Calculations on Mg-Ta co-doped h-BN-like GaN (4.17% Mg, 2.08% Ta of cation sites), constrained to be planar (fully relaxed, single Ga45Mg2TaN48 SQS) with r2SCAN+rVV10 yield a mean Ga charge state from Bader partitioning, positive for electron loss of 1.70 e, a mean Mg charge state from Bader partitioning, positive for electron loss of 1.71 e, a mean Ta charge state from Bader partitioning, positive for electron loss of 2.56 e and a mean N charge state from Bader partitioning, positive for electron loss of -1.72 e.